DFT results

crystal	symmetry	system	method	result
cubic ordered Hf<sub>0.5</sub>Zr<sub>0.5</sub>Mo<sub>2</sub>	F-43m, No. 216	under 10 GPa	DFT-PBE	average DOS within approximately ±0.2 eV of the Fermi level 0.529 states/eV per atom
RuPtNiSi6	Imm2	-	DFT-PBEsol	average DOS within approximately ±0.2 eV of the Fermi level 0.245 states/eV per atom
orthorhombic ordered TiSe<sub>0.5</sub>S<sub>0.5</sub>	Pmc2<sub>1</sub>, No. 26	-	DFT-PBEsol	average DOS within approximately ±0.2 eV of the Fermi level 0.529 states/eV per atom
cubic Pb<sub>4</sub>C<sub>3</sub>Ge	P-43m, No. 215	uniaxial [110] strain of +1.5%, laterally clamped	DFT-PBE	average DOS within approximately ±0.2 eV of the Fermi level 0.212 states/eV per atom; E(ε) − E(0) 1.570 meV/atom; uniaxial stress (+ tensile, − compressive) 1.638 GPa